Crystal & Space group & Functional & Result & experiment \\
\hline
alpha-cristobalite GeO$_2$ & - & HSE06 with spin-orbit coupling & calculated band-gap energy 5.45 eV & GeO2 (rutile, P42/mnm): band gap 4.68 eV \\
cubic CuMn$_2$Te$_4$ & Fd$\bar{3}$m, cubic & r²SCAN & G-modulus 19 GPa; elastic modulus 50 GPa & - \\
monoclinic MgZn$_3$O$_4$ & Cm, monoclinic & derived from AMSET without the carriers' screening of phonons (r2SCAN's bands fitted to HSE06's, with spin-orbit coupling), and from the phonons' Boltzmann equation (r2SCAN) & p-type zT_max at 900 K with κ$_{lat}$ extrapolated from 300 K 0.068 & - \\
rhombohedral Yb$_2$Zn$_{17}$ & R$\bar{3}$m, rhombohedral & r²SCAN & ρ 8.19 g/cm3; energy relative to competing phases -1 meV/atom; atomisation energy per atom 1.76 eV atom⁻¹ & - \\
trigonal AlSiO$_3$ & P$\bar{3}$1m, trigonal & HSE06 with independent particles & Abbe number from the HSE06 band structure 64.4; independent-particle optical dielectric constant from the HSE06 band structure 2.81; α at 248 nm based on the HSE06 electronic structure 0 per μm & - \\
Zn3BeTe4 & P-43m & TASK & calculated E$_g$,dir^TASK − E$_g$,fund^TASK 0.06 eV & - \\
monoclinic Nb$_2$Pd$_5$Pt$_5$ & C2/m, monoclinic & r²SCAN & atomic volume 15.4 A^3/atom & - \\
monoclinic Cu$_3$HgI$_3$ & C2/m, monoclinic & r2SCAN+rVV10 & formation energy -0.08 eV atom⁻¹ & - \\